Computed values

Compound & Space group & Case & Theory & Remark & Net moment [μB per atom] \\
\hline
Bi2RuKO6 & R3, #146 & - & DFT-PBEsol & - & 0.12 \\
Sn2Fe5Si & Cmmm, #65 & - & DFT-r2SCAN & not the ground state; doubtful: it relaxed to a cell whose proportions differ from the given one's by over 8% & 1.21 \\
Co3Ir & Imm2, #44 & +1.6% biaxial strain in the (001) plane & OFR2 & - & 1.33 \\
CoCsBr3 & Pm-3m, #221 & - & DFT-PBEsol & not the ground state & 0.48 \\
VZrSi2O7 & C2, #5 & spins alternating (001) planes & DFT-HSE06 & - & 0.00 \\
UNCl & P4/nmm, #129 & - & PBEsol+U & - & 0.67 \\
Ti7LaO12 & Im-3, #204 & on the lattice of LaMn7O12 & DFT-PBEsol & - & 0.24 \\
Ba3FeSn2O9 & P-3m1 & +1.6% uniaxial strain along [11-20] & optPBE-vdW & - & 0.27 \\
Ga2Co2Ir2MnHf & P-4m2, #115 & - & mBEEF & - & 0.64 \\
FeCaSb2 & P4/nmm, #129 & at 3 GPa & DFT-r2SCAN & - & 0.00 \\
RhTaBaO6 & P312, #149 & - & DFT (LDA) & - & 0.21 \\
MnCdNi2 & I4/mmm & - & DFT-PBEsol & - & 0.00 \\
Au2Cr & I4/mmm, #139 & - & r2SCAN+SOC & - & 0.00 \\
Au3Co3Fe & Cm, #8 & +3% uniaxial strain along [100], other dimensions held & DFT-r2SCAN & - & 1.28 \\
PtCo4Fe & P6/mmm, #191 & - & r2SCAN+rVV10 & - & 1.79 \\
PtCo2 & Cmcm, #63 & - & MS-PBEl & - & 1.34 \\
ReMgS4 & Cmmm, #65 & - & MGGAC & - & 0.15 \\
GaCo6MgC2 & Fm-3m, #225 & +3% uniaxial strain along [111], other dimensions held & BEEF-vdW & - & 0.12 \\
Ni7Rh & Fm-3m, #225 & -2.4% biaxial strain in the (001) plane & v2-sregTM & - & 0.69 \\
VPd5As & P4/mmm & - & DFT-PBEsol & - & 0.26 \\
Mn2CoFe3 & C2/m, #12 & -1.6% biaxial strain in the (001) plane & HSEsol & - & 2.85 \\
Zn2Au9Fe & P4/mmm, #123 & - & DFT-PBEsol & - & 0.27 \\
Ga8RuU2 & P4/mmm, #123 & - & DFT-r2SCAN & not the ground state; doubtful & 0.45 \\
Ni2Cu & P2/m & - & DFT-PBEsol & - & 0.27 \\